First-principles data

We ran ωB97M-V with measured sublimation enthalpies on the reaction RuH2(PF3)4(g) + 1/4 (CH3)3CNH2(g) → Ru(s) + 4 PF3(g) + CH4(g) + 1/4 NH3(g) (remark: this method missed its lab check) and found that its reaction enthalpy at 298 K is 1.30 eV.